Calculated properties

## a free-standing (101) film of 6 cation layers cut from tetragonal (P42/nmc) HfO2, indexed on a 3.6 × 3.6 × 5.2 Å cell, with 2 H2O taken up on each face, doped with 2 Al for Hf and 1 O vacancy per 45 Å² cell, dopants in the outermost cation layer at the face with the lower vacuum level before doping
r²SCAN on r²SCAN+rVV10 geometries results
remark: not checked against measurements; includes the doped film's leaving its phase; sensitive to the arrangement of H
doping-induced change in the vacuum-level step (face with the higher undoped vacuum level minus face with the lower): 1.90 eV

## a free-standing (-111) film of 6 cation layers cut from monoclinic (P21/c) HfO2, with 2 H2O taken up on each face, doped with 1 Si for Hf per 44 Å² cell, dopants in the second cation layer
r²SCAN+rVV10 results
remark: not checked against measurements; sensitive to the arrangement of H
ΔE_vac(doped) − ΔE_vac(undoped) with ΔE_vac taken as dopant-side face minus far face: -0.69 eV

## polar o-phase (Pca21) Hf₀.₅Zr₀.₅O₂ (111) film with 6 layers of metal ions and vacuum on both sides, polar axis c, Hf and Zr in alternate planes, 1×2 cell, with 2 × (OH⁻ added on the positive face and H⁺ added on the negative face), doped with 2 La for Hf and 1 O vacancy per 91 Å² cell, dopants in the outermost cation layer at the polarization's negative face
LDA on r²SCAN+rVV10 geometries results
remark: not checked against measurements; includes a lasting rearrangement of the host; sensitive to the arrangement of H
doping-induced change in the vacuum level difference (positive polar surface minus negative polar surface): 0.54 eV

## polar o-phase (Pca21) Hf₀.₅Zr₀.₅O₂ (111) film with 6 layers of metal ions and vacuum on both sides, polar axis c, Hf and Zr in alternate planes, with 1 × (OH⁻ added on the positive face and H⁺ added on the negative face), doped with 1 Ti for Hf per 45 Å² cell, dopants in the outermost cation layer at the polarization's negative face
r²SCAN on r²SCAN+rVV10 geometries results
remark: not checked against measurements; sensitive to the arrangement of H
doping-induced change in the vacuum level difference (positive polar surface minus negative polar surface): -0.12 eV